W2CrSe4Te2 [P3m1] (at 2 GPa) was studied in r2SCAN+rVV10, where its calculated band gap equals 0.75 eV. tetragonal Fe₃Co₄Ge [#123] was studied in LAK, where its calculated band gap equals 0.00 eV. Within optB88-vdW, Sr2SnS3 [C2/c] is found to have a calculated band gap of 2.09 eV. Within r2SCAN+rVV10, cubic MnCo₂Al [#221] is found to have a calculated band gap of 0.00 eV. Within hybrid DFT (HSE06), ZnHg2SSe2 [Cmc21] is found to have a calculated band gap of 0.83 eV. Within hybrid DFT (HSE06), trigonal In₂Al₄As₃P₃ [#156] ((0001) plane strained biaxially by +0.75%) is found to have a calculated band gap of 1.55 eV. Y2Pt2In [P4/mbm] (+1.5% biaxial strain in the (001) plane) was studied in DFT-PBEsol, where its calculated band gap equals 0.00 eV. Within hybrid DFT (HSE06), InSb4Se7 [P-3m1] is found to have a calculated band gap of 0.00 eV.